Simulation summary

Within ωB97M-V/SMD//B3LYP-D4, the aqueous Zn(OH)(H2O)2-SH + HCl reaction (Zn–S cleavage, ZnS cluster model) (via initial addition of the incoming ligand to the metal, 1 M etchant as a preformed complex, 3 added explicit waters) (remark: this method missed its lab check; includes the metal's uptake of water; the metal may hold too few waters) is found to have an electronic energy of the entrance-channel complex relative to the separated-reactant asymptote of -131.2 kJ mol⁻¹, a relative electronic energy of TS1 (Zn–Cl bond forming, separated reactants = 0) of -122.2 kJ mol⁻¹, an E_el(intermediate) − E_el(separated reactants) with the bond intact and a new non-H2O ligand on the metal of -147.8 kJ mol⁻¹, an electronic energy of the second transition state (Zn–S bond breaking) with respect to the isolated reactants of -85.9 kJ mol⁻¹ and a ΔE_elec of the product complex vs. separated reactants of -99.4 kJ mol⁻¹.
the aqueous cleavage of the Si-O bond of Si(C(CH3)3)(OH)2-OSiH3 (a cluster model of a low-k film or a silane's monolayer) by water (microsolvated by 3 additional waters, in pure water, associative channel) was studied in ωB97M-V/SMD//B3LYP-D4 (remark: this method missed its lab check), where its electronic energy of the entrance-channel complex relative to the separated-reactant asymptote equals -40.8 kJ mol⁻¹, its electronic energy of the first saddle point (Si–O bond making with 2 H transfers) relative to the separated-reactant asymptote equals 54.7 kJ mol⁻¹, its electronic energy change on forming the intermediate adduct from the isolated reactants equals 50.6 kJ mol⁻¹, its relative electronic energy of transition state 2 (Si-O scission and H transfer, separated reactants as zero) equals 53.2 kJ mol⁻¹ and its ΔE_elec of the product complex vs. separated reactants equals -23.2 kJ mol⁻¹.
Within ωB97M-V/SMD//B3LYP-D4, the aqueous cleavage of the Mo-O bond of MoO2(OH)-OMoO2OH (a cluster model of MoO3) by acid hydrolysis with H3O⁺ (3 further explicit waters, etchant at 1 mol/L, hydrolysis) (remark: this method missed its lab check; includes the metal's uptake of water; the metal may hold too few waters; forms with a further bridge, which can be much lower, were left out) is found to have an electronic energy of the entrance-channel complex relative to the separated-reactant asymptote of -67.5 kJ mol⁻¹, a transition-state electronic energy for Mo–O bond cleavage relative to separated reactants of -31.4 kJ mol⁻¹ and a ΔE_elec of the product complex vs. separated reactants of -37.9 kJ mol⁻¹.
Within ωB97M-V/SMD//B3LYP-D4, NH3-promoted aqueous Ge-Ge hydrolysis in germanium modeled as the GeH(GeH3)(OH)-GeH3 cluster (1 M etchant, 3 more waters treated explicitly, associative channel) (remark: this method missed its lab check) is found to have an electronic energy of the entrance-channel complex relative to the separated-reactant asymptote of -38.2 kJ mol⁻¹, an electronic energy ΔE of transition state 1 (hydrogen transfer and Ge–O bond formation) referenced to the free reactants of 1.5 kJ mol⁻¹, an electronic energy of INT1 (adduct) relative to the isolated reactants of -4.5 kJ mol⁻¹, a relative electronic energy of TS2 (Ge–Ge scission, separated reactants = 0) of 39.4 kJ mol⁻¹, an electronic energy of the post-cleavage intermediate Int2 (new ligand on the central atom) relative to the separated-reactant asymptote of 18.8 kJ mol⁻¹ and a ΔE(TS3, H transfer) relative to isolated reactants of 62.8 kJ mol⁻¹.
aqueous Si–Si oxidation with ClO⁻ as the oxidant at the SiH(OH)-Si edge unit of a Si(100) cluster model (ten-atom Si cage, dangling bonds saturated with hydrogen) (reactants plus 3 explicit H2O, etchant conc. 1 M, multistep oxidative route) was studied in ωB97M-V/SMD//B3LYP-D4 (remark: this method missed its lab check), where its electronic energy of the entrance-channel complex relative to the separated-reactant asymptote equals -54.4 kJ mol⁻¹, its relative electronic energy of TS1 (Si–O bond forming, separated reactants = 0) equals -37.7 kJ mol⁻¹, its electronic energy change on forming the intermediate adduct from the isolated reactants equals -57.5 kJ mol⁻¹, its electronic energy of the second transition state relative to the separated reactants (Si-O forms, Si-Si breaks and O-Cl breaks) equals -38.3 kJ/mol and its ΔE_elec of the product complex vs. separated reactants equals -542.0 kJ mol⁻¹.
Within ωB97M-V/SMD//B3LYP-D4, B–N bond breaking in the BN model cluster B(NH2)2–NHB(NH2)2 by H3PO4 in water (1 M etchant, 3 more waters treated explicitly, associative channel) (remark: this method missed its lab check) is found to have an electronic energy of the entrance-channel complex relative to the separated-reactant asymptote of -75.8 kJ mol⁻¹, an electronic energy ΔE of transition state 1 (hydrogen transfer and B–O bond formation) referenced to the free reactants of -57.6 kJ mol⁻¹, an electronic energy of INT1 (adduct) relative to the isolated reactants of -147.5 kJ mol⁻¹, an electronic energy of TS2 (H transfer) relative to the separated reactants of -114.4 kJ mol⁻¹, a ΔE_el(separated reactants → adduct IM2) of -131.5 kJ mol⁻¹ and a ΔE(TS3, H transfer) relative to isolated reactants of -110.3 kJ mol⁻¹.
Si(CH3)(OH)2–OSiH3 + F⁻(aq) (Si–O cleavage, low-k OSG cluster model) (1 M etchant, 2 more waters treated explicitly, associative channel) was studied in ωB97M-V/SMD//B3LYP-D4 (remark: this method missed its lab check), where its electronic energy of the entrance-channel complex relative to the separated-reactant asymptote equals -60.2 kJ mol⁻¹, its relative electronic energy of TS1 (Si–F bond forming, separated reactants = 0) equals -26.6 kJ mol⁻¹, its electronic energy change on forming the intermediate adduct from the isolated reactants equals -42.4 kJ mol⁻¹, its electronic energy of the second transition state (Si–O bond breaking) with respect to the isolated reactants equals -17.9 kJ mol⁻¹ and its ΔE_elec of the product complex vs. separated reactants equals -37.8 kJ mol⁻¹.
the aqueous cleavage of the Ti-N bond of Ti(NH2)3-NHTi(NH2)3 (a cluster model of a nitrogen-rich nitride of Ti) by HO2⁻ (keeping its O-O bond) (3 further explicit waters, etchant at 1 mol/L, a path on which the metal first binds the new group) was studied in ωB97M-V/SMD//B3LYP-D4 (remark: this method missed its lab check; includes the metal's uptake of water; the metal may hold too few waters; forms with a further bridge, which can be much lower, were left out), where its electronic energy of the entrance-channel complex relative to the separated-reactant asymptote equals -402.8 kJ mol⁻¹, its electronic energy ΔE of transition state 1 (hydrogen transfer and Ti–O bond formation) referenced to the free reactants equals -389.0 kJ mol⁻¹, its electronic energy of the first intermediate (bond intact, new non-water ligand on the metal) relative to the separated reactants equals -419.9 kJ mol⁻¹, its electronic energy of TS2 (H transfer) relative to the separated reactants equals -412.0 kJ mol⁻¹, its electronic energy, with respect to the isolated reactants, of the second intermediate with the bond unbroken and a new group other than H2O bound to the metal centre equals -440.8 kJ mol⁻¹ and its ΔE(TS3, H transfer) relative to isolated reactants equals -434.8 kJ mol⁻¹.
Within ωB97M-V/SMD//B3LYP-D4, the aqueous cleavage of the Mo-O bond of MoO2(OH)-OMoO2OH (a cluster model of MoO3) by F⁻ (2 further explicit waters, etchant at 1 mol/L, a path on which the metal first binds the new group) (remark: this method missed its lab check; includes the metal's uptake of water; the metal may hold too few waters; forms with a further bridge, which can be much lower, were left out) is found to have an electronic energy of the entrance-channel complex relative to the separated-reactant asymptote of -104.4 kJ mol⁻¹, an electronic energy ΔE of transition state 1 (hydrogen transfer and Mo–F bond formation) referenced to the free reactants of -96.3 kJ mol⁻¹, an E_el(intermediate) − E_el(separated reactants) with the bond intact and a new non-H2O ligand on the metal of -141.8 kJ mol⁻¹, a relative electronic energy of transition state 2 (Mo-O scission and H transfer, separated reactants as zero) of -80.1 kJ mol⁻¹ and a ΔE_elec of the product complex vs. separated reactants of -114.4 kJ mol⁻¹.
Within ωB97M-V/SMD//B3LYP-D4, the aqueous Si(OH)3-OSi(OH)3 + HF reaction (Si–O cleavage, SiO2 cluster model) (1 extra explicit H2O, etchant concentration 1 mol/L, stepwise via adduct) (remark: this method missed its lab check) is found to have an electronic energy of the entrance-channel complex relative to the separated-reactant asymptote of -33.7 kJ mol⁻¹, an electronic energy ΔE of transition state 1 (hydrogen transfer and Si–F bond formation) referenced to the free reactants of 7.6 kJ mol⁻¹, an electronic energy of INT1 (adduct) relative to the isolated reactants of -22.6 kJ mol⁻¹, an electronic energy of TS2 (H transfer) relative to the separated reactants of -22.1 kJ mol⁻¹, a ΔE_el(separated reactants → adduct IM2) of -41.9 kJ mol⁻¹ and an electronic energy of TS3 (2 H transfers) relative to the separated reactants of -6.0 kJ mol⁻¹.
Within ωB97M-V/SMD//B3LYP-D4, the aqueous cleavage of the Si-N bond of SiF3-N(CH3)2 (a cluster model of SiCN) by water (helped by H3PO4) (3 further explicit waters, etchant at 1 mol/L, associative path) (remark: this method missed its lab check) is found to have an electronic energy of the entrance-channel complex relative to the separated-reactant asymptote of -31.0 kJ mol⁻¹, an electronic energy ΔE of transition state 1 (hydrogen transfer and Si–O bond formation) referenced to the free reactants of -16.9 kJ mol⁻¹, an electronic energy of INT1 (adduct) relative to the isolated reactants of -126.1 kJ mol⁻¹, a TS2 electronic energy referenced to the free reactants (Si-O bond-forming step) of -99.5 kJ mol⁻¹, a ΔE_el(separated reactants → adduct IM2) of -153.4 kJ mol⁻¹ and a third-transition-state electronic energy relative to separated reactants, Si-O scission with 2 H transfers of -84.4 kJ mol⁻¹.
Within ωB97M-V/SMD//B3LYP-D4, the H3PO4-mediated scission of the Sb-O bond in Sb(OH)2-OSb(OH)2, a cluster model of native oxide on an III-V compound of Sb, in water (1 M etchant, 3 more waters treated explicitly, associative channel) (remark: this method missed its lab check) is found to have an electronic energy of the entrance-channel complex relative to the separated-reactant asymptote of -67.6 kJ mol⁻¹.
Within ωB97M-V/SMD//B3LYP-D4, the aqueous cleavage of the Si-N bond of Si(CH3)(NH2)2-NHSiH3 (a cluster model of SiCN) by HF with H3PO4 (3 further explicit waters, etchant at 1 mol/L, its parts already together, associative path) (remark: this method missed its lab check) is found to have an electronic energy of the entrance-channel complex relative to the separated-reactant asymptote of -94.3 kJ mol⁻¹, a relative electronic energy of TS1 (Si–F bond forming, separated reactants = 0) of -92.0 kJ mol⁻¹, an electronic energy of INT1 (adduct) relative to the isolated reactants of -155.8 kJ mol⁻¹, an electronic energy of TS2 (H transfer) relative to the separated reactants of -119.5 kJ mol⁻¹, a ΔE_el(separated reactants → adduct IM2) of -120.3 kJ mol⁻¹ and a third-transition-state electronic energy relative to separated reactants, Si-O bond making with H transfer of -114.1 kJ mol⁻¹.
the aqueous cleavage of the Si-O bond of Si(OH)2-O in the ring Si(OH)2O(SiH2O)2 (a cluster model of strained SiO2) by H2PO4⁻ (3 further explicit waters, etchant at 1 mol/L, associative path) was studied in ωB97M-V/SMD//B3LYP-D4 (remark: this method missed its lab check), where its electronic energy of the entrance-channel complex relative to the separated-reactant asymptote equals -48.5 kJ mol⁻¹, its relative electronic energy of TS1 (Si–O bond forming, separated reactants = 0) equals -24.7 kJ mol⁻¹, its electronic energy change on forming the intermediate adduct from the isolated reactants equals -37.6 kJ mol⁻¹, its relative electronic energy of transition state 2 (Si-O scission and H transfer, separated reactants as zero) equals -3.5 kJ mol⁻¹ and its ΔE_elec of the product complex vs. separated reactants equals -66.9 kJ mol⁻¹.
the aqueous cleavage of the Ti-O bond of Ti(OH)3-OSi(OH)3 (a cluster model of a silicate of Ti) by HCl (3 further explicit waters, etchant at 1 mol/L, its parts already together, a path on which the metal first binds the new group) was studied in ωB97M-V/SMD//B3LYP-D4 (remark: this method missed its lab check; includes the metal's uptake of water; the metal may hold too few waters; forms with a further bridge, which can be much lower, were left out), where its electronic energy of the entrance-channel complex relative to the separated-reactant asymptote equals -111.1 kJ mol⁻¹, its electronic energy, with respect to the isolated reactants, of the second intermediate with the bond unbroken and a new group other than H2O bound to the metal centre equals -79.6 kJ mol⁻¹ and its ΔE_elec of the product complex vs. separated reactants equals -82.9 kJ mol⁻¹.
the aqueous cleavage of the Si-N bond of SiF2-NH in the ring SiF2NH(SiH2NH)2 (a cluster model of silicon nitride) by water (helped by H3PO4) (3 further explicit waters, etchant at 1 mol/L, associative path) was studied in ωB97M-V/SMD//B3LYP-D4 (remark: this method missed its lab check), where its electronic energy of the entrance-channel complex relative to the separated-reactant asymptote equals -32.9 kJ mol⁻¹, its electronic energy of INT1 (adduct) relative to the isolated reactants equals -46.6 kJ mol⁻¹, its electronic energy of TS2 (H transfer) relative to the separated reactants equals -36.0 kJ mol⁻¹, its ΔE_el(separated reactants → adduct IM2) equals -72.1 kJ mol⁻¹, its electronic energy of the third transition state (formation of the Si–O bond) with respect to the isolated reactants equals -39.5 kJ mol⁻¹ and its electronic energy of the third intermediate (an adduct) with respect to the isolated reactants equals -81.4 kJ mol⁻¹.
the aqueous cleavage of the Ge-O bond of Ge(OH)F2-OSiH3 (a cluster model of SiGe's oxide) by acid hydrolysis with H3O⁺ (3 further explicit waters, etchant at 1 mol/L, associative path) was studied in ωB97M-V/SMD//B3LYP-D4 (remark: this method missed its lab check; probably too high, as the hydronium must stay beside the bond), where its electronic energy of the entrance-channel complex relative to the separated-reactant asymptote equals -32.4 kJ mol⁻¹, its relative electronic energy of TS1 (Ge–O bond forming, separated reactants = 0) equals -23.3 kJ mol⁻¹, its electronic energy of INT1 (adduct) relative to the isolated reactants equals -59.1 kJ mol⁻¹, its electronic energy ΔE of the second TS (transfer of 2 H) measured from the separated reactants equals -32.7 kJ mol⁻¹, its ΔE_el(separated reactants → adduct IM2) equals -51.3 kJ mol⁻¹ and its ΔE(TS3, H transfer) relative to isolated reactants equals -34.8 kJ mol⁻¹.
the aqueous Si(OH)2F-OSiH3 + HF reaction (Si–O cleavage, SiO2 cluster model) (1 M etchant, 4 more waters treated explicitly, associative channel) was studied in ωB97M-V/SMD//B3LYP-D4 (remark: this method missed its lab check), where its electronic energy of the entrance-channel complex relative to the separated-reactant asymptote equals -47.7 kJ mol⁻¹, its relative electronic energy of TS1 (Si–F bond forming, separated reactants = 0) equals -31.8 kJ mol⁻¹, its electronic energy of INT1 (adduct) relative to the isolated reactants equals -60.6 kJ mol⁻¹, its electronic energy of TS2 (H transfer) relative to the separated reactants equals -32.3 kJ mol⁻¹, its ΔE_el(separated reactants → adduct IM2) equals -40.3 kJ mol⁻¹ and its ΔE(TS3, Si–O cleavage) relative to isolated reactants equals -36.9 kJ mol⁻¹.
Within ωB97M-V/SMD//B3LYP-D4, water-induced Ga–N bond scission in aqueous GaCl2(H2O)-NHGa(OH)2(H2O) (a molecular model of GaN) (hydrolysis in pure water, 3 additional explicit water molecules) (remark: this method missed its lab check; includes the metal's uptake of water; the metal may hold too few waters; forms with a further bridge, which can be much lower, were left out) is found to have an electronic energy of the entrance-channel complex relative to the separated-reactant asymptote of -61.6 kJ mol⁻¹, a transition-state electronic energy for Ga–N bond cleavage relative to separated reactants of -0.1 kJ mol⁻¹ and a ΔE_elec of the product complex vs. separated reactants of -78.9 kJ mol⁻¹.
the aqueous cleavage of the Si-H bond of Si-H on the dimer of a nine-atom cage cut from Si(100) and capped with H (a cluster model of silicon) by HF2⁻ with NH4⁺ (3 further explicit waters, etchant at 1 mol/L, its parts already together, associative path) was studied in ωB97M-V/SMD//B3LYP-D4 (remark: this method missed its lab check), where its electronic energy of the entrance-channel complex relative to the separated-reactant asymptote equals -28.2 kJ mol⁻¹, its electronic energy change on forming the intermediate adduct from the isolated reactants equals 9.0 kJ mol⁻¹, its second-transition-state electronic energy ΔE measured from the isolated reactants (Si–H bond scission accompanied by H transfer) equals 71.0 kJ mol⁻¹ and its ΔE_elec of the product complex vs. separated reactants equals -42.4 kJ mol⁻¹.
the aqueous etch step in which the Si-O bond of the Ga-silicate cluster SiF3-OGa(OH)2(H2O) is acid-hydrolyzed with H3O⁺ (1 M etchant, 3 more waters treated explicitly, associative channel) was studied in ωB97M-V/SMD//B3LYP-D4 (remark: this method missed its lab check; includes the metal's uptake of water; the metal may hold too few waters; forms with a further bridge, which can be much lower, were left out), where its electronic energy of the entrance-channel complex relative to the separated-reactant asymptote equals -96.2 kJ mol⁻¹, its relative electronic energy of TS1 (Si–O bond forming, separated reactants = 0) equals -73.4 kJ mol⁻¹, its electronic energy of INT1 (adduct) relative to the isolated reactants equals -81.0 kJ mol⁻¹, its electronic energy of TS2 (H transfer) relative to the separated reactants equals -76.1 kJ mol⁻¹, its ΔE_el(separated reactants → adduct IM2) equals -107.1 kJ mol⁻¹ and its electronic energy of TS3 (2 H transfers) relative to the separated reactants equals -71.4 kJ mol⁻¹.
Sn–O bond cleavage in Sn(OH)F2-OSn(OH)3 (a cluster model of SnO2) by OH⁻ in aqueous solution (reactants plus 3 explicit H2O, etchant conc. 1 M, hydrolysis route) was studied in ωB97M-V/SMD//B3LYP-D4 (remark: this method missed its lab check; includes the metal's uptake of water; the metal may hold too few waters; forms with a further bridge, which can be much lower, were left out), where its electronic energy of the entrance-channel complex relative to the separated-reactant asymptote equals -298.7 kJ mol⁻¹, its transition-state electronic energy for Sn–O bond cleavage relative to separated reactants equals -247.0 kJ mol⁻¹ and its ΔE_elec of the product complex vs. separated reactants equals -256.1 kJ mol⁻¹.
Within ωB97M-V/SMD//B3LYP-D4, the hydrolysis of the Si-H bond of SiH2(GeH3)-H (a cluster model of SiGe) by water assisted by H3PO4 in aqueous solution (explicit solvation by 3 extra waters, 1 molar etchant, direct channel, not via an adduct) (remark: this method missed its lab check) is found to have an electronic energy of the entrance-channel complex relative to the separated-reactant asymptote of -24.2 kJ mol⁻¹, a transition-state electronic energy relative to separated reactants, Si-O bond making, Si-H scission and 4 H transfers of 87.2 kJ mol⁻¹ and a ΔE_elec of the product complex vs. separated reactants of -55.4 kJ mol⁻¹.
the aqueous oxidation of the Si-H bond of Si(OSiH3)2(SiH3)-H (a cluster model of silicon's native oxide) by peracetic acid with HF (3 extra waters included explicitly, relative to the preassociated etchant at 1 M, multistep oxidation path) was studied in ωB97M-V/SMD//B3LYP-D4 (remark: this method missed its lab check), where its electronic energy of the entrance-channel complex relative to the separated-reactant asymptote equals -30.2 kJ mol⁻¹, its electronic energy ΔE of transition state 1 (hydrogen transfer and Si–O bond formation) referenced to the free reactants equals 6.4 kJ mol⁻¹, its electronic energy change on forming the intermediate adduct from the isolated reactants equals -0.1 kJ mol⁻¹, its electronic energy of the second transition state relative to the separated reactants (H-O forms, Si-H breaks, O-O breaks and 2 H transfers) equals 39.5 kJ/mol and its ΔE_elec of the product complex vs. separated reactants equals -507.1 kJ mol⁻¹.